Calculated properties

Formula  Space group  System  Method  Remark  Energy of formation [eV]
TlBiS₂ (thallium bismuth sulfide)  R-3m, no. 166  neutral Bi antisite on the Tl site, 28-atom cell, from the pure elements  revPBE  doubtful: it includes the strain energy of another functional's geometry  1.14